Calculated properties

non-crystalline InGaZnO4, O atom (bonded to 1 In, 1 Ga and 1 Zn; 3.69 Å from the defect) at interstitial H (charge -1; as a hydroxyl; nearest metals Zn at 2.4 Å, Ga at 2.4 Å, Zn at 2.5 Å, In at 2.7 Å and In at 2.8 Å) / HSE06 on r2SCAN geometries (remark: such values missed their lab check; a learned potential made the glass; metals trap two of the electrons, and in HSE06 such forms are almost never as stable as charge +1) / nuclear quadrupole coupling constant C_Q of ¹⁷O: 5.09 MHz